At the HSE06 ΔSCF on r2SCAN+rVV10 geometries level, an N atom (in C11H24HfN3; bonded to H, 2 C and Hf; donating an H bond to O) of reacted HfCp(NMe2)3 (split into C9H17HfN2 (on O) and C2H7N (with H from the slab, with no bond to the surface)) on a-HfO₂ with OH coverage of 6.7 nm⁻² (0.84 nm⁻² coverage) (remark: not checked against measurements; one small patch, and a learned potential made the glass; other products may be lower) shows a N 1s CLS referenced to N bonded to 2 C and Hf in free CpHf(NMe2)3, average of 3 like atoms of 0.64 eV.
At the r2SCAN ΔSCF on HSE06 geometries level, an N atom (bonded to 3 Si at 1.69 to 1.80 Å; 2.8 Å from the defect's centre; 1.5 Å into the amorphous Si3N4 from the interface) at an N dangling bond (backed by two Si) with Se in place of the N (charge 0; 4.2 Å into the amorphous Si3N4 from the interface) in a stack of SiO2 on Si3N4 (remark: atoms' shifts narrowly missed their lab check; one small model of the interface) shows a N 1s CLS vs. mean BE inside defect-free a-Si₃N₄ of -0.08 eV.
According to PBEsol ΔSCF on r2SCAN+rVV10 geometries, an N atom (bonded to 3 H, and to Si of the surface; donating an H bond to N) of intact adsorbed NH3 on amorphous Si₃N₄ surface bearing 4.3 F nm⁻² and 4.3 NH nm⁻² (0.86 nm⁻² coverage) (remark: not checked against measurements; one small patch, and a learned potential made the glass; the surface is metastable, as it has a lower form) has a N 1s binding energy shift relative to N bonded to 3 H in gas-phase NH₃ of 0.61 eV.
At the r2SCAN ΔSCF on r2SCAN+rVV10 geometries level, an N atom (bonded to 2 H and N) of intact adsorbed N2H4 on adsorbate-free Al (111) facet (0.91 nm⁻² coverage) (remark: not checked against measurements) shows a N 1s CLS (reference: N bonded to 2 H and N in N₂H₄ gas, adsorbate-free surface WF added) of -1.58 eV, a N 1s core-level shift in the initial-state approximation (referenced to N bonded to 2 H and N in gas-phase N₂H₄, with the pre-adsorption work function added) of 1.57 eV and a final-state part of ΔBE(N 1s) vs. N bonded to 2 H and N in N₂H₄(g) (work function Φ of the adsorbate-free surface added) of -3.15 eV.
At the r2SCAN ΔSCF on r2SCAN+rVV10 geometries level, an N atom (in C6H18N3Sn; bonded to 2 C and Sn; one of 3 alike) of the adsorbed product of the step O-H* + Sn(NMe2)4 → O-Sn(NMe2)3* + HNMe2 on a-SiO₂ with OH coverage of 4.1 nm⁻² (0.69 nm⁻² coverage) (remark: not checked against measurements; one small patch, and a learned potential made the glass; the surface is metastable, as it has a lower form; the product may have lower forms) shows a N 1s CLS w.r.t. N coordinated to 2 C and 1 Sn in a free Sn(NMe2)4 molecule of 0.62 eV, an initial-state shift ΔE_init(N 1s) relative to N bonded to 2 C and Sn in a free Sn(NMe2)4 molecule of 1.30 eV and a ΔEFS(N 1s) relative to N bonded to 2 C and Sn in gaseous Sn(NMe2)4 of -0.68 eV.
According to PBEsol ΔSCF on r2SCAN+rVV10 geometries, an N atom (bonded to 2 C and Si, and to W of the surface; one of 3 alike) of intact adsorbed SiH(NMe2)3 on adsorbate-free W (110) facet (0.88 nm⁻² coverage) (remark: not checked against measurements; at best metastable, as a reacted form is lower) has an EB(N 1s) + Φ(adsorbate-free surface) − EB(N 1s, N bonded to 2 C and Si in gas-phase SiH(NMe2)3) of 0.43 eV.
According to r2SCAN ΔSCF on HSE06 geometries, an N atom (bonded to 4 Ga at 1.93 to 1.95 Å; 3.1 Å from the defect's centre; 1.4 Å into the GaN from the interface at the Ga face (0001) of GaN) at an N vacancy (charge +1; 3.9 Å into the GaN from the interface at the Ga face (0001) of GaN) in a stack of SiO₂ on the polar planes of GaN (remark: atoms' shifts narrowly missed their lab check; one small model of the interface) has a N 1s core-level shift relative to the mean binding energy inside defect-free GaN of 0.26 eV.
According to PBEsol ΔSCF on r2SCAN+rVV10 geometries, an N atom (in C6H17N2OZr; bonded to 2 C and Zr; one of 2 alike) of the adsorbed product of the step O-Zr(NEtMe)3* + H2O → O-Zr(NEtMe)2(OH)* + HNEtMe (earlier: Zr(NEtMe)4 binds at O-H and loses NEtMe as HNEtMe) on hydroxylated (0001) slab of hexagonal La₂O₃ (OH coverage: 10.0 nm⁻²) (0.83 nm⁻² coverage) (remark: not checked against measurements; one of several forms of this termination; the surface is metastable, as it has a lower form; the product may have lower forms; a little less sure, as it converged slowly) has a N 1s core-level shift with respect to N bound to 2 C and Zr in gaseous Zr(NEtMe)4 of -1.59 eV.
At the PBEsol ΔSCF on r2SCAN geometries level, the hydrogen–beryllium complex (Hᵢ–Be_{B}) in c-BN (charge 0, atom: N with 1 H at 1.02 Å and 3 B at 1.56 to 1.57 Å, 1.0 Å from the defect) (remark: such values missed their lab check) shows a N 1s XPS chemical shift relative to the defect-free host of 0.69 eV.
At the r2SCAN ΔSCF on HSE06 geometries level, an N atom (bonded to 1 H at 1.02 Å, 1 Si at 1.71 Å and 1 Ga at 1.89 Å; 3.9 Å from the defect's centre; 1.2 Å into the amorphous Si3N4 from the interface at the metal face (0001) of Al0.25Ga0.75N) at interstitial H (charge -1; 0.9 Å into the amorphous Si3N4 from the interface at the metal face (0001) of Al0.25Ga0.75N) in a stack of Si₃N₄ on the polar planes of Al₀.₂₅Ga₀.₇₅N (remark: atoms' shifts narrowly missed their lab check; one small model of the interface; a bond of the stack has broken; includes this model's interface dipole) shows a N 1s core-level shift relative to the mean binding energy inside defect-free Al₀.₂₅Ga₀.₇₅N of -1.21 eV.
At the HSE06 ΔSCF on r2SCAN+rVV10 geometries level, an N atom (in C4H12NSi; bonded to 2 C and Si) of the adsorbed product of the step Ge-H* + SiH2(NEt2)2 → Ge-SiH2(NEt2)* + HNEt2 on Ge(100)-(2×1) with two H atoms per dimer, one at each end (0.78 nm⁻² coverage) (remark: not checked against measurements; the product may have lower forms) shows a core-level N 1s binding-energy shift relative to N bonded to 2 C and Si in gaseous SiH2(NEt2)2 of -0.76 eV.
According to r2SCAN ΔSCF on r2SCAN+rVV10 geometries, an N atom (bonded to 2 C and Hf, and to Ti of the surface; one of 2 alike) of intact adsorbed Hf(NEtMe)4 on clean (001)-oriented C54 TiSi₂ surface (0.64 nm⁻² coverage) (remark: not checked against measurements; the thin slab distorts; the surface is metastable, as it has a lower form) has a core-level N 1s binding-energy shift (relative to N bonded to 2 C and Hf in gaseous Hf(NEtMe)4, after adding the adsorbate-free surface's work function) of -0.68 eV, an initial-state part of the N 1s shift (relative to N bonded to 2 C and Hf in gaseous Hf(NEtMe)4, after adding the adsorbate-free surface's work function) of 1.31 eV and a final-state (screening) part of the N 1s shift (relative to N bonded to 2 C and Hf in gaseous Hf(NEtMe)4, after adding the adsorbate-free surface's work function) of -1.99 eV.
According to PBEsol ΔSCF on HSE06 geometries, an N atom (bonded to 4 Ga at 1.89 to 1.99 Å; 3.2 Å from the defect's centre; 1.6 Å into the GaN from the interface at the Ga face (0001) of GaN) at an N vacancy with added H (charge +2; 1.4 Å into the GaN from the interface at the Ga face (0001) of GaN) in a stack of pseudomorphic Al0.25Ga0.75N on GaN(0001) (remark: atoms' shifts narrowly missed their lab check; one small model of the interface; the alloy is an ordered stand-in; the passivant doesn't stay bonded at the defect) has a ΔEB(N 1s) relative to the same atom in the defect-free system of 0.79 eV, an initial-state contribution to the N 1s core-level shift relative to the same atom without the defect of 0.86 eV and a ΔEB^final(N 1s), screening term only, vs. the same atom without the defect of -0.07 eV.
According to HSE06 ΔSCF, an N atom (bonded to 3 Ga at 1.84 to 1.85 Å; 0.0 Å from the defect's centre; 0.9 Å into the GaN from the interface at the N face (000-1) of GaN) at an N dangling bond (backed by three Ga) (charge -1; 0.9 Å into the GaN from the interface at the N face (000-1) of GaN) in a stack of Si₃N₄ on the polar planes of GaN (remark: atoms' shifts narrowly missed their lab check; one small model of the interface) has a ΔEB(N 1s) relative to the same atom in the defect-free system of -2.46 eV.